Computed values

compound  space group  case  theory  electronic density of states near the Fermi level (within about 0.4 eV) [states/eV per atom]
rhombohedral BaCu3S3  R-3  neutral S vacancy, 28-atom cell  r2SCAN meta-GGA  0.454